Computed values

Crystal & Symmetry & Case & Functional & Surface energy γ [J/m²] \\
\hline
Zr2Zn3 & Fdd2 & (100) surface, 9.3 Å film & DFT (r2SCAN) & 1.84 \\